Simulation summary

PBEsol run on InGaAl₃P₅ (R3m) (remark: without LO-TO splitting) finished: ω_max(Γ) = 459 cm^-1
PBEsol+DMFT run on SrFe2NAs (Cmcm) finished: largest persistent d-electron local moment in the paramagnet = 0.635 μB, largest equal-time local magnetic moment of any d shell = 1.930 μB, QP mass enhancement = 1.778